DFT results

1. GeO2 [P21/c], on the lattice of TiO2: r2SCAN mean distance to the nearest neighbour 1.803 Å, mean distance from the Ge site to its 7 nearest neighbours 2.052 Å
2. MoRuIrO6 [P3m1, no. 156], +1% biaxial strain in (0001), no Poisson relaxation: r2SCAN mean distance to the nearest neighbour 2.081 Å, shortest distance from O to its first shell of neighbours 2.039 Å, longest distance from O to its first shell of neighbours 2.485 Å
3. LiSnP [P63mc, no. 186], lattice fixed to that of LiZnP: r2SCAN mean distance to the nearest neighbour 2.399 Å, mean distance from the Sn site to its 10 nearest neighbours 2.668 Å
4. SrPbTeO6 [P312, no. 149], [0001]–[11-20] shear strain: +4.5%: r2SCAN mean distance to the nearest neighbour 2.028 Å, shortest distance from Sr to its first shell of neighbours 2.510 Å, longest distance from Sr to its first shell of neighbours 2.638 Å
5. MgCdZn2O4 [Cmmm, no. 65], [010]–[001] shear strain: +2.25%: PBEsol mean distance to the nearest neighbour 2.125 Å, shortest distance from Mg to its first shell of neighbours 2.092 Å, longest distance from Mg to its first shell of neighbours 2.093 Å
6. Mg2STe [R3m, no. 160], [1-100]–[0001] shear strain: +3%: r2SCAN mean distance to the nearest neighbour 2.560 Å, shortest distance from Te to its first shell of neighbours 2.713 Å, longest distance from Te to its first shell of neighbours 2.788 Å
7. alpha-arsenic triselenide, ε = -3% along [001], all other strain components zero: r2SCAN+D3(BJ) mean distance to the nearest neighbour 2.399 Å, shortest distance from As to its first shell of neighbours 2.389 Å, longest distance from As to its first shell of neighbours 2.437 Å
8. Ti2Se3 [R-3c, no. 167], +1% biaxial strain in (0001), no Poisson relaxation: r2SCAN mean distance to the nearest neighbour 2.552 Å, shortest distance from Ti to its first shell of neighbours 2.552 Å, longest distance from Ti to its first shell of neighbours 2.782 Å
9. Hf2CSn MAX phase [P63/mmc], +4.5% shear strain between [1-100] and [0001]: r2SCAN mean distance to the nearest neighbour 2.445 Å, shortest distance from Hf to its first shell of neighbours 2.261 Å, longest distance from Hf to its first shell of neighbours 2.297 Å
10. InGa4P2Sb3 [I-4m2], on the lattice of InGa4P2As3: r2SCAN mean distance to the nearest neighbour 2.425 Å, mean distance from the Sb site to its 4 nearest neighbours 2.505 Å
11. half-Heusler TiIrAs [F-43m, no. 216], +1% biaxial strain in (001), no Poisson relaxation: r2SCAN mean distance to the nearest neighbour 2.574 Å, shortest distance from As to its first shell of neighbours 2.574 Å, longest distance from As to its first shell of neighbours 2.574 Å
12. α-oxygen [C2/m, no. 12], pressure: 3 GPa: HSE06+D3 (remark: doubtful: two programs disagree under rVV10) mean distance to the nearest neighbour 1.208 Å
13. Fe6ZnGe [P4/mmm, no. 123], +1.6% biaxial strain in (001), no Poisson relaxation: r2SCAN mean distance to the nearest neighbour 2.587 Å, shortest distance from Ge to its first shell of neighbours 2.595 Å, longest distance from Ge to its first shell of neighbours 2.616 Å
14. Zr2S3Te [P3m1, no. 156], lattice fixed to that of Pt2S3Te: r2SCAN+D3(BJ) mean distance to the nearest neighbour 2.547 Å, mean distance from the Zr site to its 6 nearest neighbours 2.576 Å
15. In2Ga4NP4As [P1, no. 1], +1% biaxial strain in (100), no Poisson relaxation: HSE06 mean distance to the nearest neighbour 2.247 Å, shortest distance from As to its first shell of neighbours 2.416 Å, longest distance from As to its first shell of neighbours 2.652 Å
16. InGaBAs3 [Cm], on the lattice of InGaBP3: r2SCAN mean distance to the nearest neighbour 2.166 Å, mean distance from the As site to its first shell of neighbours 2.192 Å
17. Si7C [P-4m2, no. 115], -2.4% biaxial strain in (110), no Poisson relaxation: r2SCAN mean distance to the nearest neighbour 2.181 Å, shortest distance from Si to its first shell of neighbours 2.037 Å, longest distance from Si to its first shell of neighbours 2.274 Å
18. PbCd2S3 [Imm2, no. 44], ε = +4.5% along [001], all other strain components zero: r2SCAN mean distance to the nearest neighbour 2.624 Å, shortest distance from S to its first shell of neighbours 2.574 Å, longest distance from S to its first shell of neighbours 2.830 Å
19. PtRh2Cd [Cmmm, no. 65], lattice fixed to that of PtRh2Zn: r2SCAN mean distance to the nearest neighbour 2.694 Å, mean distance from the Cd site to its 12 nearest neighbours 2.709 Å
20. CaGa2Si2 [P63/mmc], on the lattice of CaAl2Si2: PBEsol mean distance to the nearest neighbour 2.576 Å, mean distance from the Ga site to its 4 nearest neighbours 2.503 Å
21. LaAgO3 [R-3c, no. 167], lattice fixed to that of LaCuO3: r2SCAN mean distance to the nearest neighbour 2.042 Å, mean distance from the Ag site to its 6 nearest neighbours 1.980 Å
22. SnSi2 [Imm2], on the lattice of GeSi2: r2SCAN mean distance to the nearest neighbour 2.314 Å, mean distance from the Sn site to its 4 nearest neighbours 2.457 Å
23. HgZn2Te3 [P3m1, no. 156], [1-100]–[11-20] shear strain: +2.4%: HSE06 mean distance to the nearest neighbour 2.687 Å, shortest distance from Te to its first shell of neighbours 2.655 Å, longest distance from Te to its first shell of neighbours 2.811 Å
24. Sr2PbO4 [Cmce], on the lattice of Sr2SnO4: r2SCAN mean distance to the nearest neighbour 2.172 Å, mean distance from the Pb site to its 6 nearest neighbours 2.104 Å